compound, symmetry, system, theory, remark, result
(101) face of alpha-cristobalite SiO2 carrying 4.9 hydroxyls per square nanometre as single silanols, -, "O atom (in FeHO; bonded to H and Fe; accepting an H bond from O) of the adsorbed product of the step O-Fe(C5H5)* + H2O → O-Fe(OH)* + CpH (earlier: FeCp2 binds at O-H and loses Cp as CpH), θ = 0.61 nm⁻²", HSE06 ΔSCF on r2SCAN+rVV10 geometries, not checked against measurements; the product may have lower forms, core-level O 1s binding-energy shift (relative to O bonded to 2 H in gaseous H2O) -2.86 eV
amorphous In-Ga-Zn oxide (In:Ga:Zn = 1:1:4), -, "Zn atom (bonded to 4 O; 3.71 Å from the defect) at an O vacancy with one H 3.4 Å away (charge -1; as H on metal; the missing O was bonded to 1 Ga and 2 Zn; the metals nearest to the vacant site are Zn at 1.6 Å, Zn at 1.7 Å, Zn at 2.1 Å, Zn at 2.2 Å and Zn at 3.3 Å)", r²SCAN, "not checked against measurements; a learned potential made the glass; it may ionize in a larger cell; metals trap two of the electrons, and in HSE06 such forms are almost never as stable as charge +1; includes a lasting rearrangement of the glass; without the cell's charged background, about 0.2 eV higher per unit of positive charge; with the core hole its sign may differ", initial-state Zn 1s binding-energy shift (relative to its element's mean in the defect-free film) -0.47 eV; initial-state Zn 1s binding-energy shift (relative to the same atom without the defect) -0.06 eV
Ga-Zn-O in the amorphous phase (Ga:Zn at. ratio 5:1), -, "O atom (bonded to 3 Ga; 2.74 Å from the defect) at an O vacancy holding two H (charge 0; as two H on metals; the missing O was bonded to 3 Ga; nearest metals Ga at 1.8 Å, Ga at 2.1 Å, Ga at 2.2 Å, Ga at 3.1 Å and Zn at 3.4 Å)", r²SCAN, not checked against measurements; a learned potential made the glass; with the core hole its sign may differ, initial-state O 1s binding-energy shift (relative to its element's mean in the defect-free film) -0.16 eV; initial-state O 1s binding-energy shift (relative to the same atom without the defect) 0.01 eV
P, Cmce, "brittle cleavage parallel to the (001) crystallographic plane, A17 structure, setting a < c < b, interplanar spacing at the cut 0.76 Å", r2SCAN+rVV10, -, traction (at a rigid opening of 1.05 Å) 10.9 GPa; traction (at a rigid opening of 1.4 Å) 8.57 GPa; traction (at a rigid opening of 1.9 Å) 4.57 GPa; traction (at a rigid opening of 2.6 Å) 1.44 GPa; traction (at a rigid opening of 3.6 Å) 0.56 GPa
diamond cubic Si, Fd-3m, "S on Si's site next to Sn on Si's site, charge +1, spin 1/2, about C3v symmetry, nucleus: Si with 4 Si at 2.36 Å, 5.86 Å from the atom with the most spin, mean of 6 alike", HSE, probably depends on the cell's size, net spin on the atom (in its Voronoi cell) 0.007 electrons; net s spin on the atom (in its PAW sphere) 0.002 electrons; net p spin on the atom (in its PAW sphere) 0.001 electrons
gas-phase proton-transfer reaction WCl5 + HBr → WBrCl4 + HCl, -, -, ωB97X-D3(BJ), -, W-Br distance (new bond in the first product) 2.38 Å; W-Br Mayer bond order (new bond in the first product) 1.22; Hirshfeld charge on the W in the first product 0.48 e; H-Cl distance (new bond in the second product) 1.28 Å; H-Cl Mayer bond order (new bond in the second product) 0.99
bare Ni(111) substrate, -, "ordered monolayer of the phosphonic acid C12H11O3P (R-PO(OH)2 → RPO3H* + ½ H2, R = biphenyl-4-yl), 3.85 molecules/nm², 2 per cell", r2SCAN+rVV10 on rev-vdW-DF2 geometries, not checked against measurements; uncertain by about 0.2 μB, change in the ferromagnetic slab's spin moment on coating 0.1 μB per molecule
In-Zn-O in the amorphous phase (In:Zn at. ratio 2:1), -, "In atom (bonded to 5 O at 2.05 to 2.28 Å), non-defective cell, melt-quench realization 4", HSE06 on r2SCAN geometries, "such values missed their lab check, which had only other elements; a learned potential made the glass", quadrupole coupling C_Q of ¹¹⁵In 281 MHz
short-circuited capacitor of orthorhombic Pca2_1 Hf0.5Zr0.5O2(001) with HfN(001) electrodes, -, "ordered alloy, 8 cation layers thick, HfN (NaCl structure) strained to the film's in-plane lattice, single-domain state, abrupt interfaces, polarization zero at cubic fluorite", LDA on r2SCAN+rVV10 geometries, not checked against measurements; the film became distorted at an interface, out-of-plane electric field in the film (negative if it opposes the polarization) -5.2 MV/cm
adsorbate-free β-Si3N4(0001), -, "surface Si atom (bonded to 3 N and H; 0.4 Å below the adsorbate-free surface's top heavy atom) beside intact adsorbed B2H6, θ = 0.67 nm⁻²", r2SCAN on r2SCAN+rVV10 geometries, "the surface is metastable, as it has a lower form; at best metastable, as a reacted form is lower", "Bader charge of Si (ground state) 2.97 e; Bader charge of Si (with the core hole, counting its charge) 2.74 e"
"In-Ga-Zn oxide (amorphous, 1:3:6 metal atomic ratio)", -, "Ga atom (bonded to 4 O; 3.89 Å from the defect) at interstitial H (charge -1; as H on metal; nearest metals Zn at 1.6 Å, Zn at 1.7 Å, Zn at 2.8 Å, Zn at 2.8 Å and Ga at 2.9 Å)", LAK on r2SCAN geometries, "such values missed their lab check; a learned potential made the glass; usually not the lowest form at this charge; includes a lasting rearrangement of the glass; the sign means little, as η is near 1", quadrupole coupling C_Q of ⁷¹Ga -10.2 MHz
Ga-Zn-O in the amorphous phase (Ga:Zn at. ratio 1:5), -, "Ga atom (with a share of the trapped electrons; neighbours O at 1.85, 1.89 and 1.92 Å; nearest metal Zn at 2.47 Å; 4.17 Å from the defect) at interstitial H (charge -1; as a hydroxyl; nearest metals Zn at 2.4 Å, Ga at 2.4 Å, Zn at 2.5 Å, Zn at 2.7 Å and Zn at 2.7 Å)", HSE06 on r2SCAN geometries, "such values missed their lab check; a learned potential made the glass; metals trap two of the electrons, and in HSE06 such forms are almost never as stable as charge +1; includes a lasting rearrangement of the glass", quadrupole coupling C_Q of ⁷¹Ga -19.3 MHz; field-gradient asymmetry η 0.58